First-principles data

monoclinic K$_2$Sc$_2$TeS$_6$ in No. 12 by r2SCAN+rVV10 -> B/G 1.60, longitudinal elastic wave velocity (v$_l$) 5.13 km s⁻¹, transverse sound velocity 2.99 km s⁻¹, mean acoustic wave velocity 3.32 km s⁻¹, characteristic Debye temperature Θ 337 K, κ$_{ph}$,min 0.72 W/(m·K)
tetragonal Sr$_2$Au$_3$In$_4$Bi in No. 115 by r²SCAN -> calculated band gap in the presence of spin-orbit coupling 0.00 eV